Simulation summary

We ran DFT-PBEsol on the point defect Ca(Y) in AlB2-type YB2 (1-in-8 replacement) and found that its density of states within about 0.4 eV of the Fermi level is 0.348 states/eV per atom.

When the (100) surface of SmRhO3 in Pnma (11.4 Å film) is calculated with MACE-MPA-0 (machine-learned potential), the surface energy is 1.27 J/m².

We ran PBEsol+SOC on the (100) surface of Mo2CoNi in I4/mmm (3.7 Å film) and found that its calculated band gap is 0.00 eV.

We ran AM05 on Zr2Ti2CrN5 in I4mm (remark: not the ground state; doubtful: it includes the strain energy of another functional's geometry) and found that its energy of formation is -1.70 eV per atom.